O$_6$SbTiV (Pca2$_1$) by r²SCAN+U => bulk modulus B$_0$ 211 GPa
LaN$_4$Y$_3$(001) surface (Pmn2$_1$) by DFT (r2SCAN) => surface formation energy 0.9 J/m^2
I$_2$O$_3$Zr$_2$ (C2/m) by DFT (r2SCAN) => calculated electronic band gap 1.6 eV
TlMg7Zn6Te7Se7 (R3) by DFT (r2SCAN) => volume per atom 29 Å3/atom
O$_8$Si$_3$Sr$_2$ (P$\bar{1}$) by hybrid DFT (HSE06) => volume per atom 19 Å3/atom
Lu$_2$N$_8$Sc$_4$W(130) surface (Imm2) by DFT (r2SCAN) => surface formation energy 1.9 J/m^2
CoGa$_2$Mg(111) surface (Pnma), without spin polarization by DFT (r2SCAN) => work function Φ 4.2 eV
GaIr$_9$Si$_3$Zn$_5$ (P4mm) by DFT (r2SCAN) => calculated electronic band gap 0.0 eV
Ba$_3$O$_9$PdRu$_2$ (P6$_3$/mmc) by hybrid DFT (HSE06) => calculated electronic band gap 2.1 eV
Al$_3$As$_3$Si$_2$ (Pmn2$_1$) by a search for surface states (r²SCAN) => calculated extent of unoccupied surface states into the band gap 0.27 eV, calculated intrusion of filled surface bands into the bulk gap 0.01 eV, calculated total extent of surface states into the band gap 0.28 eV
AlBeGaGeN$_4$ (I$\bar{4}$) by DFT (r2SCAN) => shear modulus G 135 GPa, elastic modulus 332 GPa
NiSc2O4 (P4122) by r²SCAN+U => bulk modulus B$_0$ 175 GPa